Calculations on trigonal O<sub>12</sub>Se<sub>2</sub>Ta<sub>3</sub>Tl in P-3m1 with r²SCAN yield an electron effective mass in the ab plane of 0.82 m_e.